compound  symmetry  case  method  remark  WF [eV]
(100)-oriented NbO8TiW2 surface  Cmm2  10.1 Å film  r²SCAN  -  3.89
(100)-oriented Ag2AuIn surface  I4/mmm  6.1 Å film  HSE06  doubtful  4.30
RuCo2Al  Fm-3m  (110) surface, 8.2 Å film  r²SCAN  doubtful  4.82
Ti2CF2  P-3m1  sheet, 2 layers  r²SCAN  -  4.62